Compound; Space group; System; Method; Calculated electronic band gap [eV]; expt.
rhombohedral Co3Ni; R-3m; (11-20) surface, 4.9 Å film; HSE06; 0.00; -
MoNbS6Ti; -; free-standing 2D crystal; PBEsol; 0.00; -
monoclinic HfSTe5Zr2; Cm; -; HSE06+D3(BJ); 0.00; -
monoclinic InNaS4Zn2; Cm; -; r²SCAN; 1.78; -
orthorhombic Hg2MgSe3; Imm2; (0 1 0) surface, 12.9 Å film; GW (G₀W₀@r2SCAN); 2.00; -
tetragonal GaRhZr4; I422; -; HSE12; 0.00; -
tetragonal AtCaF; P4/nmm; free-standing 2D crystal, 2 layers; HSE06+D3; 4.03; -
monoclinic C2Hf3; C2/m; -; PBEsol; 0.00; -
Sc5GeTe4; I4/m; (100) surface, 18.2 Å film; BEEF-vdW; 0.00; -
orthorhombic KNa2P; Pmmn; (1 0 0) surface, 14.7 Å film; GW (G₀W₀@r2SCAN); 1.03; -
FeCoPt6Cu8; P-1; -; HSE06; 0.00; -
CuIn2AsTe2; F222; -; M06-2X; 3.12; -
Ru2Ti3W; -; film, in (110) orientation,, about 9 Å thick; r²SCAN; 0.00; -
monoclinic Br2CsIn; C2/c; (0 0 1) surface, 16.7 Å film; HSE06; 2.96; -
monoclinic AlGa4P4Sb; Cm; -; HSE06; 0.64; -
monoclinic Au6RhZr2; C2/m; (0 1 0) surface, 3.8 Å film; HSE06; 0.00; -
monoclinic MoNb2Se6; C2/m; free-standing 2D crystal, 1 layer; rev-vdW-DF2; 0.00; -
orthorhombic Cs2PdS2; Immm; (0 1 0) surface, 11.0 Å film; HSE12s; 1.67; -
hexagonal Sn2Ta; P6422; -; HSEsol+SOC; 0.00; -
Hf2ZrC3; I4/mmm; -; PBEsol; 0.00; -
Pb3SnSe3Te; P4mm; (110) surface, 12.6 Å film; HISS; 0.88; -
tetragonal MgNi2Sc3; P4/mmm; (1 1 0) surface, 4.4 Å film; r2SCAN+rVV10; 0.00; -
Ba2NiO4; I4/mmm; (001) surface, 6.4 Å film; PBEsol+DMFT; 0.00; -
trigonal MoTa5; P-3m1; (10-10) surface, 15.9 Å film; HSE06; 0.00; -
rhombohedral GaIn2Sr4; R-3m; (10-11) surface, 4.8 Å film; HSE06; 0.00; -
monoclinic Ca2Cl3O2; C2/m; (0 1 0) surface, 8.0 Å film; HSE06; 0.28; -
hexagonal C2NbSc; P63/mmc; (11-20) surface, 6.4 Å film; r²SCAN; 0.00; -
monoclinic Br6NaTa; C2/m; -; HISS+SOC; 3.25; -
tetragonal Ge2IrMo2Ni; P-4m2; (0 0 1) surface, 12.6 Å film; HSEsol; 0.00; -
monoclinic MnV10; C2/m; (1 0 0) surface, 20.6 Å film; HSE06; 0.00; -
rhombohedral SnS2 (stannic sulfide); R-3m; free-standing 2D crystal, 1 layer; HSE06+D3; 2.54; SnS2 (P-3m1): band gap 2.27 eV (monolayer)
TaNbW6; Imm2; (100) surface, 7.9 Å film; r2SCAN+SOC; 0.00; -